Simulation summary

PBEsol predicts that C_{N} (site 2 of 8) in GaAl7N8 [#6] (doped with 12.5% carbon) (remark: doubtful) has a theoretical widest gap near the Fermi level of 2.450 eV.